DFT results

1. PtPdNi₂ (No. 12): SevenNet-0 (machine-learned potential) volume per atom 13 Å³/atom
2. HfZr₂TiO₈ (No. 6), -3% isotropic strain within the (001) plane: DFT (PBEsol) volume per atom 19 Å³/atom
3. NaAuRe₂O₈ (No. 82), under an applied pressure of 4.5 GPa: DFT (PBEsol) volume per atom 13 Å³/atom
4. Ti2MoCo (P4/mmm): EAM (force field) volume per atom 16 Å³/atom